{"formula": "Sc₄In₃YN₈", "sg": "Pm, monoclinic", "xc": "revTPSS", "remark": "doubtful", "mean electron effective mass [electron masses]": 0.40}
{"formula": "cubic sodium tantalate", "case": "under +3% shear between [110] and [001]", "xc": "PBE0@PBE", "calculated smallest direct gap [eV]": 5.442, "lab value": "unstrained NaTaO3 (orthorhombic, Pnma): band gap 4.1 eV (direct)"}
{"formula": "Pt₃Cd₃Ga₂", "sg": "Pm, monoclinic", "xc": "SCAN", "density of states within about 0.2 eV of the Fermi level [states/eV per atom]": 0.401}
{"formula": "Sn₆Ge₅Si", "sg": "Cm, monoclinic", "xc": "PBE", "lattice constant a [Å]": 22.72, "lattice constant b [Å]": 4.378, "lattice constant c [Å]": 7.594, "density [g/cm³]": 5.144, "mean distance to the nearest neighbour [Å]": 2.598, "β of the conventional cell [°]": 109.4}